[DFT-r2SCAN] wurtzite gallium nitride, tin replacing gallium neighboring interstitial hydrogen, total magnetization (μB): 0 for q = +2, 1 for q = +1, metastable minimum for q = +2 (remark: one charge is never the lowest (negative U); the pair isn't bound at some charges; one vibration describes it poorly; such values missed their lab check): Huang Rhys factor (charge +2, from the geometry of charge +1) = 30, effective phonon energy (charge +2, along the +2/+1 configuration coordinate) = 41 meV, effective phonon energy (charge +1, along the +2/+1 configuration coordinate) = 49 meV
[DD-r2SCAN] IGZO (InGaZnO4) (P2/m), gallium-on-zinc antisite neighboring an oxygen self-interstitial, ordered cation arrangement, net magnetization 0 μB (q = +1), 1 μB (q = 0), local-minimum rather than ground-state structure for q = +1 (remark: a lower electronic state was found; one charge is never the lowest (negative U); the pair isn't bound at some charges; one vibration describes it poorly; such values missed their lab check): Huang Rhys factor (charge +1, from the geometry of charge 0) = 82, effective phonon energy (charge +1, along the +1/0 configuration coordinate) = 34 meV, effective phonon energy (charge 0, along the +1/0 configuration coordinate) = 33 meV
[DFT-HSE06] wurtzite ZnO (P63mc), P on O's site, net spin 1 μB at charge +4 and 0 μB at charge +3 (remark: it has rearranged away from the named sites; one charge is never the lowest (negative U); the same atoms are lower as another defect; an unsure charge correction; one vibration describes it poorly; such values missed their lab check): Huang Rhys factor (charge +4, from the geometry of charge +3) = 82, effective phonon energy (charge +4, along the +4/+3 configuration coordinate) = 11 meV, Huang Rhys factor (charge +3, from the geometry of charge +4) = 55, effective phonon energy (charge +3, along the +4/+3 configuration coordinate) = 18 meV, emission width at 0 K (electron capture at charge +4) = 0.30 eV
[DFT-HSE06] 4H-SiC (P63mc), Ge on Si's site next to interstitial H, on the quasi-cubic site of Si, net spin 0 μB at charge +1 and 1 μB at charge 0, in a metastable form at charge +1 (remark: one charge is never the lowest (negative U); one vibration describes it poorly; from an extrapolated curve; such values missed their lab check): Huang Rhys factor (charge 0, from the geometry of charge +1) = 19